Calculated properties

* FeBi2Se4 (R-3m), sheet, 1 layer: DFT-LDA DOS within ~0.2 eV of EF 0.697 states/eV per atom, electron spin polarization in an energy window around EF -94.52 %, highest spin moment of any atom 3.266 μ_B
* PtPd (I4_1/amd), (110) facet, t_film = 9.8 Å: rev-vdW-DF2 (remark: doubtful: it includes the strain energy of another functional's geometry) surface energy per unit area 2.2 J/m²
* AuSn4, (001) film, about 10 Å thick, with In for the outermost Sn: GGA-PBE DOS within ~0.2 eV of EF 0.436 states/eV per atom
* HfSeTe (P3m1): DFT-LDA DOS within ~0.4 eV of EF 0.221 states/eV per atom
* SrCaMo2O8 (I-4): SevenNet-l3i5 (machine-learned potential) Hill shear modulus 28.05 GPa, VRH-averaged elastic modulus E 73.68 GPa, second-order elastic constant C11 111.9 GPa, second-order elastic constant C12 49.82 GPa, second-order elastic constant C13 44.13 GPa, second-order elastic constant C33 95.53 GPa
* monoclinic silver telluride, neutral interstitial Cu (Cu_i), supercell size: 24 atoms, chemical potential limit: Te-rich: r2SCAN meta-GGA energy of formation 1.0 eV
* Si3GeO8 (C2), neutral Si vacancy (VSi) (site 1 of 2), 24-atom simulation cell, with respect to the elemental phases: WC (remark: doubtful: it includes the strain energy of another functional's geometry) energy of formation 15.3 eV
* zinc-blende indium antimonide, (110) facet, t_film = 14.1 Å: DFT-LDA EA 4.4 eV; vs measured: electron affinity 4.59 eV (single crystal, (110) face, photoelectric threshold minus gap)
* cuprous oxide (Cu2O) (Pn-3m), N on the O site (NO), N doping level: 25%: GGA-PBEsol calculated largest gap near EF 0.813 eV, calculated HOMO-LUMO energy gap ΔEHL 0.000 eV; vs measured: undoped Cu2O (Pn-3m): band gap 2.1 eV (298 K)
* Si2CGe (P3m1), S on the C site (SC), 1 out of 9: GFN1-xTB (tight binding) DOS within ~0.4 eV of EF 0.234 states/eV per atom
* SiGe3O8 (C2): MACE-MPA-0+D3(BJ) (machine-learned potential) mixing energy relative to SiO2 and GeO2 in the P41212 structure 4.955 meV per atom
* In2AlPAs2 (Cm), Si on the P site (SiP), Si doping level: 16.7%: RPBE calculated largest gap near EF 0.557 eV, calculated HOMO-LUMO energy gap ΔEHL 0.000 eV
* LaAuAl3 (I4mm), (100) facet, t_film = 8.7 Å: vdW-DF-cx DOS within ~0.2 eV of EF 0.640 states/eV per atom
* lithium hexafluorobismuthate (LiBiF6) (R-3), Sn on the Bi site (SnBi), 1 out of 4: GGA-PBE net spin magnetisation per cell 1 μ_B, highest spin moment of any atom 0.133 μ_B
* NbWMo2S8 (P1), Bi on the S site (BiS) (site 6 of 8), 1 out of 16: PBE+D3(BJ) substitution energy E_sub 2.1 eV
* titanium (Ti), slab cut parallel to the (10-10) plane, thickness of about 14 Å, with substitution of the outermost Ti by Mo: GGA-PBEsol calculated band gap 0.0 eV